Mg2CdZnO4(11-20) surface (space group P3m1, No. 156), film thickness 6.6 Å by DFT-LDA → ionisation energy 6.01 eV
InGaAlAs3 (space group Imm2, No. 44) by r2SCAN meta-GGA → direction-averaged hole mass mh (harmonic mean) 0.147 m0
C (space group R-3m, No. 166) by rev-vdW-DF2 → a-axis lattice constant 2.465 Å, c-axis lattice parameter 20.49 Å, ρ 2.219 g cm⁻³, mean NN distance 1.423 Å, mean interlayer d-spacing 3.415 Å; vs measured: C (graphite 2H, P63/mmc): density 2.255 g/cm³
NbTi3C4 (space group R-3m, No. 166) by DFT (PBE) → a-axis lattice constant 3.096 Å, c-axis lattice parameter 30.23 Å
beta-FeB(001) surface, film thickness 4.0 Å by MACE-MPA-0 (machine-learned potential) → surface formation energy 2.81 J/m²
GeC7 (space group P-43m), Sn substituting for Ge, 1 in 8 by PET-OMat-S+D3(BJ) (machine-learned potential) → substitution energy E_sub 4.96 eV
HfZrAl6 (space group Cmcm, No. 63) by r2SCAN meta-GGA → electronic DOS in a window of about ±0.4 eV centered on the Fermi energy 0.272 states/eV per atom, energy relative to the composition-weighted average of ZrAl3 and HfAl3 in their Fmmm forms 0.320 meV/atom
Mg2ZnO3 (space group Immm, No. 71), point defect As_{O} (site 1 of 2), 16.7% As substitution by DFT (PBE) → a-axis lattice constant 3.656 Å, unit cell dimension b 3.983 Å, c-axis lattice parameter 10.70 Å, mean dopant-site bond length (CN = 6) 2.767 Å, per-atom volume change ΔV/V0 32.43 %